- CrAsS4 (C2/m, #12), starting from the C2 structure: r²SCAN+rVV10 net magnetization 0.50 μB/atom
- Sr2CoAl (R3m, #160): DFT-LDA mean density of states in a window of roughly ±0.2 eV centred on EF 0.870 states/eV per atom, ⟨vF⟩ 2.923 10⁵ m/s